Simulation summary

1. rhombohedral MgIrZn2O6 (R3, no. 146), neutral H(i) center, supercell size: 40 atoms, reference: pure elements: r2SCAN+rVV10+SOC energy of formation -1.3 eV